Computed values

Within PBEsol on r²SCAN geometries, dissolved Co in HfB2 [P6/mmm] (rich limits set by the pure elements or spontaneous vacancies, ignoring other compounds) (remark: the same calculation in r2SCAN missed its lab check; may not be converged with the cell's size; this route is in doubt) is found to have a Hf-rich equilibrium activation enthalpy of diffusion via V_Hf, with its most stable site as the zero of energy of 13.47 eV and a Q (V_Hf mechanism, equilibrium, B-rich, from the most stable site) of 6.64 eV.